Ca3Rh2Ag [P4/mmm, No. 123] by r2SCAN meta-GGA -> mean Bader basin volume (Ca) 13.4 Å³, mean Bader basin volume (Rh) 28.3 Å³, mean Bader basin volume (Ag) 30.9 Å³
CdCl2·H2O [Cmcm, No. 63] by r²SCAN+rVV10 -> mean electron mass 0.41 m_e
Dy2CoGa8 [P4/mmm] by r2SCAN meta-GGA -> states at the Fermi level per eV per atom of its element (Dy 5d) 0.35, states at the Fermi level per eV per atom of its element (Co 3d) 0.65, states at the Fermi level per eV per atom of its element (Ga 4s) 0.066, states at the Fermi level per eV per atom of its element (Ga 4p) 0.19
Y3Ir2Ga [P4/mmm, No. 123] by r2SCAN meta-GGA -> interband ε2 (3 eV) 11, interband ε2 (5 eV) 11
SnNbS2 [P63/mmc] by r2SCAN meta-GGA -> bulk modulus 76 GPa
CaMgP [I4/mmm, No. 139] by r2SCAN meta-GGA -> absorption of a small sphere in water (400 to 700 nm) 10 μm²/μm³, absorption of a small sphere in water (700 to 1350 nm) 1.9 μm²/μm³
Ti4WZn3 [P4/mmm] by r2SCAN meta-GGA -> net moment 0.0 μB/atom
Ni3PoO6 [R3, No. 146] by r²SCAN+U shifted to the HSE06 gap -> calculated onset above band gap 0.33 eV, onset of direct absorption at 10 per μm 2.32 eV, direct absorption at 589 nm 4.9 per μm, efficiency of an ideal solar cell 0.5 μm thick by direct absorption 23.2 %
VZn6 [Fm-3m, No. 225] by r2SCAN meta-GGA -> energy of formation 0.0 eV/atom
Mg2Ni3Si2 [Pmma, No. 51] by r2SCAN meta-GGA -> elastic constant (C44) 59.8 GPa, elastic constant (C55) 41.1 GPa, elastic constant (C66) 83.1 GPa
Y3InO6 [R-3, No. 148] by r2SCAN meta-GGA -> hole mass (in the ab plane) 2.9 m_e, hole mass (along c) 7.0 m_e
Na2BaCeCl8 [P2/m, No. 10] by HSE06 hybrid DFT -> calculated least direct gap 1.65 eV, calculated band gap with spin-orbit coupling 1.46 eV